Computed values

compound, system, theory, remark, quadrupole coupling C_Q of ¹⁷O [MHz], field-gradient asymmetry η
amorphous InGaZnO₄ generated with a cooling rate of 270 K/ps, "O atom (bonded to 2 In and 1 Ga; 3.90 Å from the defect) at an O vacancy holding one H (charge +1; as H on metal; the missing O was bonded to 1 In and 2 Zn; nearest metals Zn at 1.8 Å, In at 2.2 Å, Zn at 2.3 Å, In at 2.8 Å and Ga at 3.1 Å)", DFT (r2SCAN), such values missed their lab check; a learned potential made the glass; includes a lasting rearrangement of the glass, 3.83, 0.31